r2SCAN meta-GGA predicts that RbIn3O5 in Pnma has a mean atomic volume of 15.2 Å³/atom.

r²SCAN+rVV10 gives Ga4GeSb2Se in I-42m a lattice contribution to the thermal conductivity along a at 300 K (Boltzmann transport, r2SCAN functional) of 10.18 W/(m K), a b-axis κl at T = 300 K obtained by solving the BTE with the r²SCAN functional of 10.18 W/(m K), a lattice thermal conductivity along the c axis at 300 K (BTE, r2SCAN) of 9.31 W/(m K), a r2SCAN BTE mean free path Λ50 at 50% thermal conductivity accumulation at 300 K of 100.0 nm, a κL (avg., isotopically pure, 300 K, r2SCAN-BTE) of 10.07 W/(m K) and a 4ph scattering rate Γ_4ph normalised by the total rate for heat-carrying modes at 300 K (BTE with r2SCAN force constants) of 11.3 %.

the Boltzmann equation for a metal (on r²SCAN's electron-phonon coupling, with PBEsol's spin-orbit correction) predicts that LiZr3Te6 in P-3m1 has a conduction-electron mean free path at 300 K calculated with r2SCAN plus any correction for spin-orbit interaction of 3.9 nm, a phonon contribution to the electrical resistivity at 300 K at the r2SCAN level, with any spin-orbit coupling (SOC) correction included of 134.54 micro-ohm cm, an electrical resistivity of a square nanowire 8 nm wide at 300 K (r2SCAN, with any SOC correction) of 114.8 micro-ohm cm, a Drude relaxation time at 300 K (r2SCAN, with any spin-orbit correction) of 6.2 fs, a resistivity anisotropy ρ_max/ρ_min of 32.78 and a phonon-limited resistivity along the most conductive direction at 300 K of 91.06 micro-ohm cm.

Boltzmann equation in r²SCAN+rVV10 gives Ca3As2P in P-62m an off-diagonal fraction κOD/κL at 300 K (BTE, r2SCAN) of 3.81 %, a κph anisotropy ratio (max/min, 300 K, r2SCAN-BTE) of 1.17, a minimum over directions of the lattice thermal conductivity κl at 300 K from r2SCAN Boltzmann transport of 4.51 W/(m K), a mean relative spectral width of the phonon modes at 300 K from Boltzmann transport theory at the r²SCAN level of 1.28 % and an average lattice thermal conductivity at 300 K (r2SCAN+rVV10) of 4.77 W/(m K).

r2SCAN meta-GGA predicts that the (100) facet of VBO4 in I-4 has an E_surf of 0.27 J/m².

the Boltzmann equation for a metal (r²SCAN, scaled by Ziman's formula, with PBEsol's spin-orbit correction) predicts that Hf3Pd4Si4 in Immm has a Ziman resistivity ρe-ph at T = 77 K (r²SCAN plus SOC correction, if any) of 8.27 micro-ohm cm.

r2SCAN meta-GGA predicts that ZrAl3-type Pd3In in I4/mmm has a ρ_calc of 11.26 g/cc, a decomposition energy ΔEd (compound minus competing phases) of -23 meV per atom, a cohesion energy of 4.17 eV per atom and a DOS at the Fermi level of 0.19 per eV per atom.

Boltzmann equation in the hybrid HSE06, with O's mass set to 300 predicts that AlGeO3 in P-31m (temperature: 300, mass of: O, mass: 300.0) has an average κL at 300 K (HSE06 BTE, one element's mass modified) of 17.38 W/(m K), a largest principal value of the HSE06 BTE lattice thermal conductivity tensor at 300 K after mass substitution on one element of 19.36 W/(m K), a smallest principal value of the HSE06 BTE lattice thermal conductivity tensor at 300 K with the mass of one element artificially altered of 13.42 W/(m K), a ratio of maximum to minimum directional lattice thermal conductivity at 300 K from the Boltzmann transport equation with HSE06 and a modified atomic mass for one element of 1.44, an average κL without isotope scattering at 300 K (HSE06 BTE, one element's mass modified) of 17.52 W/(m K) and a mean relative phonon linewidth at 300 K (BTE, HSE06, one element's mass changed) of 1.00 %.

r2SCAN meta-GGA gives Nb5CuSn3 in P63/mcm a mean atomic volume of 18.3 Å³/atom.

r2SCAN meta-GGA gives Ag2SiSe3 in Cc a B0 of 34 GPa.

r2SCAN meta-GGA predicts that the (311) facet of TiVTc2 in Fm-3m has a work function Φ of 3.81 eV.

r²SCAN+rVV10 gives AgCuIn2Te2S2 in C2 a ρ_calc of 5.59 g/cc, a decomposition energy ΔEd (compound minus competing phases) of 59 meV per atom and a cohesion energy of 3.39 eV per atom.